Within r2SCAN, Co3 Fe1 Ge1 (Cmcm) (at p = 6 GPa) is found to have a cell length a of 3.963 angstrom, a b-axis length of 14.15 angstrom, a c of 3.967 angstrom, a theoretical density of 9.111 g cm⁻³, an average nearest-neighbor distance ⟨d$_{NN}$⟩ of 2.421 angstrom and a min. Ge–1NN distance of 2.430 angstrom. Within HSE06, LaIr2Al2 (I4/mmm) is found to have an E$_{form}$ of -0.98 eV/atom. Al1 Ni2 Pt3 (Cmmm) was studied in SevenNet-0 (machine-learned potential), where its lowest zone-centre optic mode frequency (negative when imaginary) equals 57.14 cm^-1. Within PBEsol, Hg2 Mg1 Se4 Zn1 (Aem2) is found to have an effective mass of electrons of 0.04 m_0.